With r2SCAN+rVV10, we obtain for the (10-3) face of Cd3In4Se9 (C2) a surface energy σ of 0.57 J m-2.

Calculations on the (211) face of Cd3Pr (Fm-3m) with PBEsol yield a surface energy σ of 0.96 J m-2.

With r²SCAN, we obtain for the (01-12) face of FeNaO2 (R32) a surface energy σ of 0.74 J m-2.

With r²SCAN, we obtain for the (100) face of BiNb5TaW (Pmm2) a surface energy σ of 2.10 J m-2.

Calculations on the (110) face of Si4W3 (I4/mmm) with r²SCAN yield a surface energy σ of 2.39 J m-2.

Calculations on the (10-10) surface of MnGe (P6/mmm) with r²SCAN yield a surface energy σ of 1.36 J m-2.

Calculations on the (311) face of BCoFe (Fmmm) with PBEsol yield a surface energy σ of 2.95 J m-2.

With PBEsol, we obtain for the (100) face of O4SiZn2 phase III a surface energy σ of 0.86 J m-2.